{"formula": "surface reaction CH3I_ads → CH3_ads + I_ads on NiSi(010) terminated by both Ni and Si atoms (axis convention b < a < c)", "xc": "rev-vdW-DF2", "C-I bond length in the transition state (breaking bond) [Å]": 2.49, "ν_imag of the transition state (magnitude, slab frozen) [1/cm]": 248, "total net Bader charge of the adsorbed species in the TS geometry [e]": -0.06, "ZPE(TS) − ZPE(reactant state) [eV]": -0.06}